Calculated properties

* alpha-alumina (R-3c), C dopant on an O site (CO), charge +2, C1 symmetry: RPBE at r²SCAN's lattice ⟨d(C–O)⟩ over 2 O neighbors of the defect C 1.572 Å